## Na$_2$Ti$_2$As$_2$N (I4/mmm)
r2SCAN+rVV10 results
volume: 17.6 Å³ per atom

## BaMgHg (P4/nmm)
linear response in PBEsol results
electron-phonon coupling λ: 0.46

## Rb$_3$Nb$_3$O$_6$(BO$_3$)$_2$ (P31m)
DFT-PBEsol results
formation energy: -2.57 eV per atom

## Rb$_2$KSbCl$_6$ (Fm$\bar{3}$m)
r2SCAN+rVV10 results
magnetic moment: 0.00 μB per atom